DFT results

trigonal Ba₃OTe₂ [P3̄m1, trigonal]
functional: PBEsol
hole mass (harmonic mean over directions): 0.406 m_e

ScAlN2 [I41/amd]
functional: TM
volume: 10.0 Å³ per atom

rhombohedral HfO₆SiSn₂ [R3, rhombohedral], -2% (0001) biaxial strain
functional: rVV10
calculated band gap: 1.93 eV

trigonal AlCNSi [P3m1, trigonal], -3% (112̄0) biaxial strain
functional: PBEsol
energy relative to the unstrained cell: 27.92 meV/atom
mean in-plane stress, positive in tension: -14.36 GPa

rhombohedral CdS₂Sn [R3̄m, rhombohedral]
functional: rSCAN
remark: doubtful: it includes the strain energy of another functional's geometry
formation energy: -0.54 eV per atom

tetragonal AlCu₂Ti [P4mm, tetragonal]
functional: r²SCAN
density of states within about 0.2 eV of the Fermi level: 0.580 states/eV per atom
mean Fermi velocity: 3.943 10⁵ m/s
Drude plasma energy (mean over directions): 4.708 eV
Drude plasma energy (in the basal plane): 4.417 eV
Drude plasma energy (along c): 5.243 eV
resistivity times mean free path, ρλ (mean over directions): 10.45 10⁻¹⁶ Ω m²

α-Co [P6₃/mmc, hexagonal]
functional: HSEsol
remark: doubtful: the result may have an error that comes from the set-up or the analysis
lowest optical phonon at the zone centre (negative if imaginary): -667.5 cm⁻¹

hexagonal C₂PZr₃ [P6₃/mmc, hexagonal]
functional: HSE06
lowest optical phonon at the zone centre (negative if imaginary): 87.39 cm⁻¹

triclinic As₃GeHg₂PSn [P1, triclinic]
functional: PET-MAD-S 1.6 (machine-learned potential)
volume: 26.1 Å³ per atom

monoclinic SSeSi [P2/m, monoclinic]
functional: rVV10
remark: without LO-TO splitting
highest zone-center phonon: 489 cm⁻¹

zincblende AlP [F4̄3m, cubic], -3% (111) biaxial strain
functional: HSE06
calculated smallest direct gap: 4.097 eV
lab value: unstrained AlP (F-43m): smallest direct gap 3.6 eV (298 K)

trigonal Al₄N₃P [P3m1, trigonal], under 6 GPa pressure
functional: MACE-MPA-0 (machine-learned potential)
lowest optical phonon at the zone centre (negative if imaginary): 96.94 cm⁻¹